At the B3LYP-D4/C-PCM with 12 explicit outer waters level, [Co(C2H3O2)(OH)(H2O)4]+ in aqueous media (octahedral, singlet, ligand bound by 1 carboxyl O; ligand, in any protonation state: acetate) shows a mean coordination bond length ⟨Co–O(carboxyl)⟩ of 1.901 angstrom, a mean bond length ⟨Co–OH⟩ of 1.875 angstrom, a mean cobalt–oxygen distance for inner-sphere water ligands of 1.943 angstrom, a count of donated hydrogen bonds to outer-sphere water of 8 and a number of hydrogen bonds donated to the solute by outer-shell water molecules of 4.